When SeZn (F-43m) is measured, the hole mobility is 28 cm²/(V s) (300 K, undoped). When unstrained SeZn (sphalerite, F-43m) is measured, the electron mobility is 540 cm²/(V s) (298 K).
Q: What does PBEsol on HSE06 bands with spin–orbit coupling give for zinc blende SeZn (+1% biaxial strain parallel to (001))?
A: The isotropically averaged electron mobility μ_e at 300 K is 783.2 cm² V⁻¹ s⁻¹, the mean electron mobility in the plane of strain at 300 K is 785.4 cm² V⁻¹ s⁻¹, the μ_n (300 K, normal to strain plane) is 778.8 cm² V⁻¹ s⁻¹, the hole mobility μ_h at 300 K (averaged over directions) is 83.26 cm² V⁻¹ s⁻¹, the mean in-plane hole mobility at 300 K (plane of strain) is 74.27 cm² V⁻¹ s⁻¹ and the p-type carrier mobility at 300 K, perpendicular to the plane of applied strain is 101.2 cm² V⁻¹ s⁻¹.

Measurements on AlP (F-43m) find an electron mobility of 80 cm²/(V s) (zincblende, 300 K, high purity).
Q: What does PBEsol on HSE06 bands with spin–orbit coupling give for zinc-blende AlP [F-43m]?
A: The isotropically averaged electron mobility μ_e at 300 K is 522.4 cm² V⁻¹ s⁻¹ and the hole mobility μ_h at 300 K (averaged over directions) is 96.59 cm² V⁻¹ s⁻¹.

Task: estimate the PBEsol on HSE06 bands with spin–orbit coupling result for NaCl-type BaTe (+1% biaxial strain parallel to (110)).
Answer: isotropically averaged electron mobility μ_e at 300 K 53.85 cm² V⁻¹ s⁻¹, mean electron mobility in the plane of strain at 300 K 53.37 cm² V⁻¹ s⁻¹ and μ_n (300 K, normal to strain plane) 54.80 cm² V⁻¹ s⁻¹

Q: What does PBEsol on HSE06 bands with spin–orbit coupling give for AlBaHSi [P3m1] (-1.6% [0001] uniaxial strain)?
A: The isotropically averaged electron mobility μ_e at 300 K is 137.1 cm² V⁻¹ s⁻¹, the electron mobility along the stress direction at 300 K is 51.78 cm² V⁻¹ s⁻¹, the electron mobility μ_e at 300 K averaged over directions normal to the stress axis is 179.7 cm² V⁻¹ s⁻¹, the hole mobility μ_h at 300 K (averaged over directions) is 115.4 cm² V⁻¹ s⁻¹, the 300 K mobility of holes in the loading direction is 74.98 cm² V⁻¹ s⁻¹ and the mean transverse hole mobility μ_h (⊥ loading axis, T = 300 K) is 135.6 cm² V⁻¹ s⁻¹.

Task: estimate the PBEsol on HSE06 bands with spin–orbit coupling result for InBN2 [P-4m2].
Answer: isotropically averaged electron mobility μ_e at 300 K 719.3 cm² V⁻¹ s⁻¹, electron mobility perpendicular to the c axis at 300 K 729.9 cm² V⁻¹ s⁻¹, electron mobility μ_e in the c direction at 300 K 698.1 cm² V⁻¹ s⁻¹, hole mobility μ_h at 300 K (averaged over directions) 85.33 cm² V⁻¹ s⁻¹, basal-plane hole mobility at 300 K 86.76 cm² V⁻¹ s⁻¹ and hole mobility μ_h along [001] at 300 K 82.47 cm² V⁻¹ s⁻¹

As measured, GaSb (F-43m) has an electron mobility of 4000 cm²/(V s) (cubic, 300 K) and a hole mobility of 850 cm²/(V s) (cubic, 300 K).
Task: estimate the PBEsol on HSE06 bands with spin–orbit coupling result for zinc blende GaSb [F-43m].
Answer: isotropically averaged electron mobility μ_e at 300 K 34180 cm² V⁻¹ s⁻¹, electron mobility along the stress direction at 300 K 34180 cm² V⁻¹ s⁻¹, electron mobility μ_e at 300 K averaged over directions normal to the stress axis 34180 cm² V⁻¹ s⁻¹, hole mobility μ_h at 300 K (averaged over directions) 937.7 cm² V⁻¹ s⁻¹, 300 K mobility of holes in the loading direction 937.7 cm² V⁻¹ s⁻¹ and mean transverse hole mobility μ_h (⊥ loading axis, T = 300 K) 937.7 cm² V⁻¹ s⁻¹

Task: estimate the PBEsol on HSE06 bands with spin–orbit coupling result for ZnSiN2 [P3m1] (-1% biaxial strain in the (0001) plane).
Answer: isotropically averaged electron mobility μ_e at 300 K 468.0 cm² V⁻¹ s⁻¹, mean electron mobility in the plane of strain at 300 K 481.2 cm² V⁻¹ s⁻¹, μ_n (300 K, normal to strain plane) 441.5 cm² V⁻¹ s⁻¹, hole mobility μ_h at 300 K (averaged over directions) 28.78 cm² V⁻¹ s⁻¹, mean in-plane hole mobility at 300 K (plane of strain) 37.64 cm² V⁻¹ s⁻¹ and p-type carrier mobility at 300 K, perpendicular to the plane of applied strain 11.05 cm² V⁻¹ s⁻¹

As measured, AsGa (F-43m) at ambient pressure has a hole mobility of 400 cm²/(V s) (bulk). As measured, AsGa (zinc blende, F-43m) at ambient pressure has an electron mobility of 0.85 m²/(V s) (298 K).
Task: estimate the PBEsol on HSE06 bands with spin–orbit coupling result for ZB AsGa (at a pressure of 4 GPa).
Answer: isotropically averaged electron mobility μ_e at 300 K 3861 cm² V⁻¹ s⁻¹ and hole mobility μ_h at 300 K (averaged over directions) 485.9 cm² V⁻¹ s⁻¹

Task: estimate the PBEsol on HSE06 bands with spin–orbit coupling result for AlBP2 [P-4m2].
Answer: isotropically averaged electron mobility μ_e at 300 K 250.1 cm² V⁻¹ s⁻¹, electron mobility perpendicular to the c axis at 300 K 220.5 cm² V⁻¹ s⁻¹, electron mobility μ_e in the c direction at 300 K 309.1 cm² V⁻¹ s⁻¹, hole mobility μ_h at 300 K (averaged over directions) 402.1 cm² V⁻¹ s⁻¹ and basal-plane hole mobility at 300 K 406.4 cm² V⁻¹ s⁻¹

In experiments on unstrained OZn (wurtzite, P63mc), the electron mobility is 200 cm²/(V s) (bulk).
Task: estimate the PBEsol on HSE06 bands with spin–orbit coupling result for zinc blende OZn (-2% biaxial strain parallel to (111)).
Answer: isotropically averaged electron mobility μ_e at 300 K 284.3 cm² V⁻¹ s⁻¹, mean electron mobility in the plane of strain at 300 K 271.1 cm² V⁻¹ s⁻¹ and μ_n (300 K, normal to strain plane) 310.7 cm² V⁻¹ s⁻¹

Q: What does PBEsol on HSE06 bands with spin–orbit coupling give for AlN2Y [P3m1]?
A: The isotropically averaged electron mobility μ_e at 300 K is 360.9 cm² V⁻¹ s⁻¹, the electron mobility perpendicular to the c axis at 300 K is 404.6 cm² V⁻¹ s⁻¹, the electron mobility μ_e in the c direction at 300 K is 273.6 cm² V⁻¹ s⁻¹, the mean electron mobility in the plane of strain at 300 K is 404.6 cm² V⁻¹ s⁻¹ and the μ_n (300 K, normal to strain plane) is 273.6 cm² V⁻¹ s⁻¹.

Task: estimate the PBEsol on HSE06 bands with spin–orbit coupling result for TiSiC2 [P-4m2] (remark: doubtful).
Answer: isotropically averaged electron mobility μ_e at 300 K 739.7 cm² V⁻¹ s⁻¹, electron mobility perpendicular to the c axis at 300 K 459.9 cm² V⁻¹ s⁻¹, mean electron mobility in the plane of strain at 300 K 879.5 cm² V⁻¹ s⁻¹ and μ_n (300 K, normal to strain plane) 459.9 cm² V⁻¹ s⁻¹